## trigonal ordered Ga0.5Al0.5Sb (space group No. 156)
PBE results
density: 4.713 g/cm³
mean nearest-neighbour distance: 2.687 angstrom
cell length a: 4.380 angstrom
c-axis length: 21.65 angstrom
mean distance between the antimony site and the 4 closest atoms: 2.690 angstrom